Calculated properties

HSE06-D3(BJ)//r²SCAN+rVV10 with a ωB97M-V cluster correction gives the etch step (*O)3Si(OSi(CH3)3) + HF(g) + HF(g) → (*O)3SiF + HF(g) + Si(CH3)3(OH)(g) (HF replacing OSi(CH3)3, with a second HF as the proton's relay) on a-SiO2 with 2.1 OSiMe3/nm² and 2.1 OH/nm² (at the silicon atom originally bound to oxygen at 1.59, 1.61, 1.65 and 1.65 Å, with the 1.59 Å bond being cleaved, 1.45 nm² slab model) (remark: not checked against measurements; one patch of a glass that a learned potential made; one site of one small amorphous model) a coadsorption energy E_coads of both reactant molecules (negative = bound) of -0.91 eV.